DFT results

r2SCAN+rVV10 gives ordered Hf0.5Ti0.5SeTe (P3m1) (cell parameters taken from HfZrSe2Te2) (remark: without LO-TO splitting) a top optical phonon of 264 cm-1. r2SCAN+D3(BJ) predicts that TiPtSSe3 (P3m1) (remark: without LO-TO splitting) has a top optical phonon of 329 cm-1. r2SCAN gives MgPtPd2 (P4/mmm) (ε_biax = -2% in the (001) plane) (remark: without LO-TO splitting) a top optical phonon of 272 cm-1. r2SCAN gives TiGaSi (Cmcm) (+2.4% biaxial strain in the (001) plane, other dimensions held) (remark: without LO-TO splitting) a top optical phonon of 384 cm-1. PBEsol predicts that Na2HgF5 (P4/mmm) (remark: without LO-TO splitting) has a top optical phonon of 522 cm-1. r2SCAN predicts that TiMo2TaSi4 (Pmm2) (+3% strain applied along the [010] axis) (remark: without LO-TO splitting) has a top optical phonon of 398 cm-1. SOGGA11 gives Sn2GeSe3 (P3m1) (remark: doubtful: differences from other cells or methods may come from unequal k-meshes, smearings or other settings; without LO-TO splitting) a top optical phonon of 187 cm-1. r2SCAN predicts that ordered PbGeS0.5Te1.5 (R3m) (+3.6% biaxial strain parallel to (0001), zero out-of-plane strain) (remark: without LO-TO splitting) has a top optical phonon of 188 cm-1. GAM gives CaCdAsH (P6_3mc) (under uniaxial strain of +1.5% in the [11-20] direction, other dimensions fixed) (remark: without LO-TO splitting) a top optical phonon of 1197 cm-1. r2SCAN+D3(BJ) predicts that CuSiO3 (Pmma) (+1.5% strain applied along the [010] axis) (remark: not the ground state; without LO-TO splitting) has a top optical phonon of 1093 cm-1. SevenNet-0 (machine-learned potential) gives Ru4NiPd3P4 (P-43m) (remark: without LO-TO splitting) a top optical phonon of 347 cm-1. PET-MAD-S 1.6 (machine-learned potential) gives NbPt (Amm2) (-0.5% uniaxial strain along [001]) (remark: without LO-TO splitting) a top optical phonon of 216 cm-1.